DFT results

beta-Si3N4 (P63/m), Ge on Si's site next to P on Si's site, net spin 1 μB at charge 0 and 0 μB at charge -1, in a metastable form at charge -1 / HSE06 (remark: one charge is never the lowest (negative U)) / configuration coordinate displacement ΔQ for the 0/-1 transition 3.05 amu^½ Å / maximum displacement of any atom between the q = 0 and q = -1 geometries 0.52 Å
4H-SiC, F–C defect pair (F<sub>C</sub>–C<sub>Si</sub>), at the h site of Si and the k site of C, spin moment 0 μB in charge state +1 and 1 μB in charge state 0 / r2SCAN (remark: may be a broken-symmetry spin state) / configuration coordinate displacement ΔQ for the +1/0 transition 4.77 amu^½ Å / maximum displacement of any atom between the q = +1 and q = 0 geometries 0.77 Å